Simulation summary

crystal  case  method  remark  Fermi contact hyperfine constant of ⁷⁵As [MHz]  ⁷⁵As dipolar hyperfine coupling A_dip (A∥ = A_iso + 2A_dip) [MHz]
gallium(III) arsenide  gallium–arsenic defect pair (GaAs–AsGa), charge +1, spin 1/2, about Cs symmetry, nucleus: As with 4 Ga at 2.44 to 2.48 Å, 3.98 Å from the atom with the most spin, mean of 2 alike  PBEsol on HSE06 geometries  probably depends on the cell's size; sensitive to the k-mesh; the isotropic part lacks core polarization; in a test radical the isotropic part was over 25% off the all-electron value  34.4  23.2